hexagonal V2AlC (0001) on bcc W (111), fit 2 | r2SCAN+rVV10 | ideal work of separation 4.76 J/m2 | shortest interatomic distance across the interface 2.22 Å | contact potential difference Φ(V2AlC) − Φ(W) 0.529 eV
hexagonal BaAg5 (0001) on trigonal Ti2O (0001) | r2SCAN+rVV10 | ideal work of separation 2.95 J/m2 | shortest interatomic distance across the interface 2.83 Å | contact potential difference Φ(BaAg5) − Φ(Ti2O) -0.621 eV